HSE06@PBE gives a freestanding sheet of ordered BaSn0.5Ge0.5Te2 a calculated direct gap E_g,dir of 0.656 eV.

GGA-PBEsol predicts that disilver selenide (Ag2Se) [I4/mmm] (at the lattice parameters of Ag2Te) has a calculated electronic band gap of 0.0 eV. In experiments on unstrained Ag2Se (P212121), the band gap is 0.07 eV (approximate).